Computed values

At the LDA level, Zr₂NiGe₂ (C2/m) shows a total magnetic moment per atom of 0.0 μB per atom.